## ZrTi3N4 (I4/mmm)
PET-OMAD-S (machine-learned potential) results
cell volume per atom: 10 A^3/atom

## Sc2PCl (Fmmm)
rSCAN results
density of states within about 0.2 eV of the Fermi energy: 0.697 states/eV per atom

## BaCaHf2O6 (Pmm2)
PBEsol results
longest Ba–neighbour distance in the first coordination sphere: 3.025 Å

## Ca3AsSb (Pmm2)
PBE results
remark: doubtful
ε(0): 11

## Cd3Pb2Se4Te (Cm)
PBE results
D_calc: 5.732 g/cc
average nearest-neighbour interatomic distance: 2.747 Å
unit-cell edge length a: 15.02 Å
b-axis lattice constant: 4.465 Å
c-axis length: 12.26 Å
conventional unit-cell parameter β: 122.6 deg

## HfNb7N8 (Cmmm)
PET-OMAD-S (machine-learned potential) results
cell volume per atom: 11 A^3/atom

## ordered Ge0.5Si0.5O2 (Cmmm), +0.8% (001) biaxial strain
SevenNet-l3i5 (machine-learned potential) results
wavenumber of the lowest-lying optical phonon at the Brillouin zone centre (negative if imaginary): 193.9 cm-1

## MgSn5O6 (P4mm)
r2SCAN results
harmonic mean of the directional hole effective masses: 1.214 m_e

## 3R-niobium diselenide
LDA results
resistivity–mean free path product in the basal plane: 11.56 10⁻¹⁶ Ω m²
c-axis resistivity scaling figure of merit (ρ0λ): 57.42 10⁻¹⁶ Ω m²

## tetradymite-type Sb2SeTe2, +1.5% strain applied along the [11-20] axis
PBE+D3(BJ) results
wavenumber of the lowest-lying optical phonon at the Brillouin zone centre (negative if imaginary): 48.83 cm-1

## Co3PtGeSi3 (R3), +2.4% (0001) biaxial strain
PBE results
strain along the (0001) plane normal: -1.867 %

## ordered AlAs0.5P0.5 (P-4m2), -1.5% strain applied along the [001] axis
GFN1-xTB (tight binding) results
E_strained − E_unstrained: 0.907 meV per atom
axial stress under uniaxial loading (tensile positive): -0.868 GPa

## NbMoCN (P3m1), +0.5% strain applied along the [0001] axis
LDA results
calculated band-gap energy: 0.0 eV

## Cu2Mg2CO (R3m)
SevenNet-0 (machine-learned potential) results
heat of formation: -0.1 eV atom⁻¹

## SiMoO5 (Amm2)
PET-OMAD-S (machine-learned potential) results
Voigt–Reuss–Hill shear modulus: 84.85 GPa
Young's modulus E in the Hill approximation: 225.5 GPa

## ordered MoSe0.5Te1.5, two-dimensional (2D) nanosheet, εyy = +1%, other strain components zero, y in-plane and ⊥ shortest lattice vector
RPBE results
remark: doubtful
E_vac − E_CBM: 3.5 eV